BLYP run on Ni3Cu in I4/mmm finished: net spin moment = 0.38 μB/atom
DFT (r2SCAN) run on InGaScSb3 in #107 (remark: doubtful: it includes the strain energy of another functional's geometry) finished: formation enthalpy = -0.31 eV per atom
PET-MAD-S 1.6 (machine-learned potential) run on CuGaAsBr in #24 (remark: without LO-TO splitting) finished: highest phonon wavenumber at q = 0 (without LO–TO splitting) = 308 cm⁻¹
hybrid DFT (HSE06) run on Li4Nb3Mn3Te2O16 in #8, uniaxial [010] strain of +2.4% (remark: not the ground state) finished: maximum spin magnetic moment on a single atom = 4.153 μ_B